First-principles data

formula & method & remark & Allen-Feldman thermal conductivity at 300 K [W/(m K)] & thermal diffusivity at 300 K [mm²/s] \\
\hline
non-crystalline Ge$_{0.15}$As$_{0.18}$Se$_{0.67}$ & r2SCAN+rVV10 & a learned potential made the glass; this method failed its lab check; its conductivities tend to be low & 0.141 & 0.108 \\
amorphous Hf53Al34Sr13 oxynitride with 46% N & r2SCAN+rVV10 & a learned potential made the glass; this method failed its lab check; its conductivities tend to be low & 0.687 & 0.304 \\